DFT results

Be2La2O5 [C2/c] by HSE06 hybrid DFT => lattice constant a 7.529 Å, lattice constant b 7.329 Å, lattice constant c 7.410 Å
TaMo2WS8 [Imm2, orthorhombic] by rev-vdW-DF2 => density of states within about 0.4 eV of the Fermi level 0.263 states/eV per atom, energy of mixing from TaMoS4 and MoWS4 in the P-6m2 structure -0.156 meV/atom
Sn3Si5 [I-42m], Ge substituting for Sn (site 1 of 2), 1 in 15 by HSE06 hybrid DFT => calculated widest gap near the Fermi level 1.052 eV, calculated gap between filled and empty levels 1.052 eV
La2Ru2Al [Immm], (100) surface, 8.0 Å film by HSE06 hybrid DFT => calculated band gap 0.0 eV
Sc4RuPd3(110) surface [P4/mmm, tetragonal], 6.8-Å-thick slab by HISS => work function 3.9 eV
Pt3Se4 [R-3m, rhombohedral], phosphorus substituting for selenium (PSe) (site 2 of 2), 1 out of 16 by PET-MAD-S 1.6 (machine-learned potential) (remark: doubtful: it includes the strain energy of another functional's geometry) => substitution energy 0.0 eV
Ni2TlSe2(101) surface [I4/mmm, tetragonal], 11.0-Å-thick slab by rVV10 => work function 4.9 eV
Ag5Cu3 [P4mm, tetragonal], iron substituting for copper (FeCu) (site 1 of 3), 1 out of 12 by r2SCAN meta-GGA => density of states within about 0.4 eV of the Fermi level 0.328 states/eV per atom, spin polarisation near the Fermi level -15.85 %, net spin moment of the cell 3.212 μB, largest spin moment on one atom 3.150 μB
InGaNAs [Pmm2, orthorhombic], neutral interstitial gallium (Ga(i)), 32-atom cell, chemical potentials of the pure elements by HSE06 hybrid DFT (remark: doubtful: it includes the strain energy of another functional's geometry) => formation energy 1.3 eV
Ge3Si2 [I-4m2], neutral Si vacancy (site 2 of 2), 30-atom cell, Si-rich by PET-OMat-S (machine-learned potential) => formation energy 2.6 eV
In3NP2(110) surface [Cmc2_1, orthorhombic], 3.8-Å-thick slab by vdW-DF-C09 (remark: doubtful: it includes the strain energy of another functional's geometry) => surface energy 0.7 J/m²
Ag2Nb3Se6Te(010) surface [Amm2, orthorhombic], 5.1-Å-thick slab by optB88-vdW (remark: doubtful: it includes the strain energy of another functional's geometry) => surface energy 1.0 J/m²
CeAl, (110) film, thickness of about 9 Å, with substitution of the outermost Ce by Y by PBEsol+SOC => net magnetic moment 0.3 μB per atom
BaNb7O9 [P4/mmm, tetragonal], carbon substituting for oxygen (CO) (site 1 of 4), 1 out of 18 by HSE06 hybrid DFT => substitution energy 5.9 eV
ScHf2Si2(100) surface [P4/mbm, tetragonal], 14.0-Å-thick slab by HSE06 hybrid DFT => density of states within about 0.2 eV of the Fermi level 0.723 states/eV per atom
KCaClBr2 [Cmcm, no. 63], rubidium at the potassium position, 1 out of 6 by r2SCAN-L => calculated widest gap near the Fermi level 4.927 eV, calculated gap between filled and empty levels 4.927 eV
AlB2-type YB2 [P6/mmm, hexagonal], rhenium substituting for yttrium (ReY), 1 out of 18 by DFT (PBEsol) => density of states within about 0.4 eV of the Fermi level 0.304 states/eV per atom
Cu4Al3 [R-3], neutral Al vacancy, 28-atom cell by TM => density of states within about 0.4 eV of the Fermi level 0.210 states/eV per atom
Ti3C2N [C2/m, monoclinic], zirconium substituting for titanium (ZrTi) (site 2 of 2), 1 out of 15 by r2SCAN meta-GGA => substitution energy 0.6 eV
SrCuGe [P4/nmm, tetragonal], lithium substituting for copper (LiCu), 1 out of 8 by r2SCAN-L (remark: doubtful: it includes the strain energy of another functional's geometry) => substitution energy -0.4 eV
Cs2IrOCl5 [Cmcm], (001) surface, 17.3 Å film by DFT (PBEsol) => surface energy 0.1 J/m²
Ti2NbSn [P4_2/mmc, tetragonal], germanium substituting for tin (GeSn), 1 out of 8 by DFT-LDA (remark: doubtful: it includes the strain energy of another functional's geometry) => substitution energy -0.5 eV
In2Al3As5 [Cm, monoclinic] by HSE06 hybrid DFT => formation energy -0.5 eV per atom
Ga2Al2PAs3 [Fmm2], Te substituting for As (site 1 of 2), 1 in 12 by DFT (PBEsol) => substitution energy 1.0 eV
BaTa2O6(11-20) surface [P-31m, trigonal], 10.7-Å-thick slab by DFT (PBEsol) => calculated band gap 4.0 eV [measured: bulk BaTa2O6 (orthorhombic): band gap = 4.1 eV]
KAuCdS2(010) surface [P2/c, monoclinic], 5.3-Å-thick slab by vdW-DF-C09 => surface energy 0.8 J/m²
AgAl5 [P4/mmm, tetragonal], neutral hydrogen interstitial (H(i)), periodic cell with 24 atoms by HSE06 hybrid DFT (remark: doubtful) => density of states within about 0.4 eV of the Fermi level 0.290 states/eV per atom
Zn2WMoN4(11-20) surface [P-6m2, hexagonal], 7.2-Å-thick slab by r2SCAN meta-GGA => surface energy 2.7 J/m²
Cd4ZnSe2S2Te [C2, monoclinic] by Stillinger-Weber (force field) => volume 27 Å³ per atom
FePt2Ga(100) surface [I4/mmm, tetragonal], 7.8-Å-thick slab by SCAN+rVV10 (remark: doubtful) => spin polarisation near the Fermi level -42.82 %
Ca5As3 [P6_3/mcm, hexagonal] by rSCAN => density of states within about 0.4 eV of the Fermi level 0.237 states/eV per atom
Zr4Ti3SnO16 [Pmm2, orthorhombic] by r2SCAN meta-GGA (remark: doubtful: the cell and its end members may not have kept one structure) => energy of mixing from ZrTiO4 and ZrSnO4 in the Pmma structure 2.856 meV/atom